Q: What does r2SCAN meta-GGA give for an ultrathin sheet of MgSn2O3 (+2% uniaxial strain along a shortest lattice vector)?
A: The calculated band gap is 2.69 eV.

Q: What does DFT (PBEsol) give for Cd3Ga (space group R-3m, No. 166)?
A: The calculated band gap is 0.00 eV.

Task: estimate the WC result for LaIn6 (space group P4/nbm, No. 125) (+3% uniaxial strain along [100], other dimensions held).
Answer: calculated band gap 0.00 eV

Q: What does r2SCAN meta-GGA give for a sheet of Bi2Al2As3Br3?
A: The calculated band gap is 1.31 eV.